First-principles data

Compound; System; Functional; Remark; Result
CH₃C(CH₃)NCCH₂/CoSi₂(111) (Si-terminated); -; rev-vdW-DF2; -; "total net Bader charge summed over the adsorbate atoms -1.12 e; work function change upon adsorption at one adsorbate per 1.12 nm² -1.43 eV; wavenumber of the stiffest harmonic adsorbate mode 3052 cm-1"
TiBr adsorbed on Si-terminated TiSi(210) (axes b < c < a); -; rev-vdW-DF2; -; "total net Bader charge summed over the adsorbate atoms 0.32 e; work function change upon adsorption at one adsorbate per 0.97 nm² -0.20 eV; wavenumber of the stiffest harmonic adsorbate mode 281 cm-1"
CCCC adsorbed on C54-TiSi₂(111) with Si termination; -; rev-vdW-DF2; the surface itself rearranges; "total net Bader charge summed over the adsorbate atoms -3.81 e; work function change upon adsorption at one adsorbate per 1.36 nm² 0.05 eV; wavenumber of the stiffest harmonic adsorbate mode 1430 cm-1"
MeCHO adsorbed on amorphous Si3N4 with 4.3 NH2 and 4.3 NH per nm²; molecular adsorption, coverage 0.86 nm⁻²; r²SCAN+rVV10; "one small patch, and a learned potential made the glass; the surface is metastable, as it has a lower form; at best metastable, as a reacted form is lower in r2SCAN+rVV10"; "q_ads (Bader, net) -0.47 e; adsorption-induced vacuum level shift 0.11 eV"
CCO adsorbed on the Rh(111) surface precovered with 7.9 × 10^14 O atoms/cm²; surface cell area 1.01 nm²; rev-vdW-DF2; "the layer rearranges into a higher form than its reference, and a lower one may exist; the search may have missed a lower arrangement of the layer"; "total net Bader charge summed over the adsorbate atoms -0.18 e; change in work function due to adsorption -0.34 eV; wavenumber of the stiffest harmonic adsorbate mode 2090 cm-1"
SiF4 adsorbed on dried amorphous SiO2, with strained, exposed Si and 1.4 free OH per nm²; coverage 0.69 per nm², intact; r²SCAN+rVV10; "one small patch, and a learned potential made the glass; the surface is metastable, as it has a lower form; at best metastable, as a reacted form is lower in r2SCAN+rVV10"; "q_ads (Bader, net) -0.03 e; adsorption-induced vacuum level shift -0.01 eV"
CHF₃ adsorbate on a bare silicon (100) substrate, p(2×2) buckled-dimer surface; molecular adsorption, coverage 0.85 nm⁻²; r²SCAN+rVV10; -; "q_ads (Bader, net) -0.05 e; adsorption-induced vacuum level shift -0.16 eV"
cyclo-[CCCHCHCHCH] on Al-terminated Al₃Ti(110); -; rev-vdW-DF2; -; "total net Bader charge summed over the adsorbate atoms -1.60 e; work function change upon adsorption at one adsorbate per 1.4 nm² -0.18 eV; wavenumber of the stiffest harmonic adsorbate mode 3084 cm-1"
SiH3(NMe2) adsorbed on Si0.5Ge0.5(100)-(2×1), with one Cl on each dimer atom; coverage 0.82 per nm², intact; r²SCAN+rVV10; one random arrangement of the alloy; "q_ads (Bader, net) 0.03 e; adsorption-induced vacuum level shift -0.10 eV"
Ni(cyclo[CCHCHCHCH])Cp adsorbed on Si-terminated NiSi2(111); -; rev-vdW-DF2; -; "total net Bader charge summed over the adsorbate atoms -1.40 e; work function change upon adsorption at one adsorbate per 1.54 nm² -0.26 eV; wavenumber of the stiffest harmonic adsorbate mode 3131 cm-1"
SiMe2(NMe2)2 adsorbed on AlN(0001), with NH2 on three in four of the top Al atoms and NH3 on the rest; molecular adsorption, coverage 1.00 nm⁻²; r²SCAN+rVV10; the slab has an unscreened polarization field; "q_ads (Bader, net) 0.00 e; adsorption-induced vacuum level shift -0.20 eV"
benzotriazole adsorbed on bare Cu(111); molecular adsorption, coverage 1.14 nm⁻²; r²SCAN+rVV10; -; "q_ads (Bader, net) -0.05 e; adsorbate-induced work function change -1.66 eV"